DFT results

3C-Ag(111)/cubic Cu3TaS4(110) interface; r2SCAN+rVV10; shortest distance across 2.51 Å; interface dipole 0.297 eV
orthorhombic PtGe2(110)/orthorhombic LaInO3(001) interface; r2SCAN+rVV10; shortest distance across 1.85 Å; interface dipole 0.531 eV
orthorhombic Ta5B6(010)/trigonal IrGe4(10-11) interface; r2SCAN+rVV10; shortest distance across 2.06 Å
3C-Ag(110)/rhombohedral RbErS2(10-14) interface, coincidence cell 3; r2SCAN+rVV10; shortest distance across 2.64 Å; interface dipole 1.45 eV
delafossite PtCoO2(0001)/cubic RuSi(100) interface; r2SCAN+rVV10; shortest distance across 2.35 Å; interface dipole 0.705 eV
Pm-3n Nb3Te(110) on R-3m NaInSe2(01-12); r2SCAN+rVV10; shortest distance across 2.64 Å; interface dipole -1.53 eV
hexagonal La(0001)/cubic LaP(100) interface; r2SCAN+rVV10; shortest distance across 2.89 Å; interface dipole -0.0521 eV
cubic Fe(100)/orthorhombic CaZrO3(010) interface; r2SCAN+rVV10; shortest distance across 1.93 Å; interface dipole 0.742 eV
face-centered cubic Al(111)/hexagonal perovskite Ba5Nb4O15(0001) interface; r2SCAN+rVV10; shortest distance across 1.86 Å; interface dipole 1.81 eV
face-centered cubic Pt(100)/orthorhombic FeP2(101) interface; r2SCAN+rVV10; shortest distance across 2.29 Å; interface dipole 0.729 eV
P-6m2 NbN(10-10) on Pm-3m CsPbCl3(100); r2SCAN+rVV10; shortest distance across 3.25 Å; interface dipole 0.370 eV
cubic Laves phase MgCu2(111)/rhombohedral Bi2Se3(0001) interface; r2SCAN+rVV10; shortest distance across 2.34 Å; interface dipole -0.851 eV
cubic TaC(100)/monoclinic BiScO3(010) interface; r2SCAN+rVV10; shortest distance across 1.99 Å
orthorhombic IrSi(011)/orthorhombic MgB7(011) interface; r2SCAN+rVV10; shortest distance across 1.96 Å; interface dipole -0.0940 eV
B1 NdSb(100)/tetragonal InGaSb2(001) [zincblende (100)] interface; r2SCAN+rVV10; shortest distance across 3.14 Å; interface dipole -0.381 eV
rhombohedral Sb(0001)/cubic BeS(110) interface; r2SCAN+rVV10; shortest distance across 3.44 Å; interface dipole 0.0837 eV
hexagonal AuSn(10-11)/rhombohedral KNdTe2(10-14) interface; r2SCAN+rVV10; shortest distance across 2.73 Å; interface dipole 0.923 eV
hexagonal CuScO2(10-10)/cubic Si(111) interface, coincidence cell 2; r2SCAN+rVV10; shortest distance across 1.72 Å
Fm-3m ThN(100) on P-4m2 Ga2AsP(001) [zincblende (100)]; r2SCAN+rVV10; shortest distance across 2.88 Å; interface dipole -1.30 eV
face-centered cubic Al(100)/rhombohedral NaRhO2(10-14) interface; r2SCAN+rVV10; shortest distance across 1.82 Å; interface dipole 1.23 eV
Fm-3m Cu(111) on R-3m SmSI(0001); r2SCAN+rVV10; shortest distance across 2.83 Å; interface dipole 1.09 eV
monoclinic Ni3Sn4(001)/cubic SiC2N4(110) interface; r2SCAN+rVV10; shortest distance across 2.00 Å; interface dipole -1.10 eV
orthorhombic NiSi(011)/tetragonal HgCdTe2(001) [zincblende (100)] interface; r2SCAN+rVV10; shortest distance across 2.47 Å; interface dipole 0.498 eV
tetragonal Nb21S8(110)/orthorhombic SrH2(001) interface; r2SCAN+rVV10; shortest distance across 1.94 Å; interface dipole 1.77 eV